| crystal | system | theory | remark | Zr 3d5/2 core-level binding energy (CLBE, from the surface's pre-adsorption vacuum level, aligned to one measured peak) [eV] |
|---|---|---|---|---|
| monoclinic ZrO2(-111) hydroxylated to 4.5 bridged OH groups/nm² | surface Zr atom (bonded to 6 O; 1.4 Å below the adsorbate-free surface's top heavy atom) beside intact adsorbed NH3, adsorbate coverage of 0.75 per nm² | r2SCAN ΔSCF on r2SCAN+rVV10 geometries | its lab check passed, but had no case like this; its calibration, in a metal, may not carry over; a bond of the surface opens; less sure for a transition metal in a compound | 186.46 |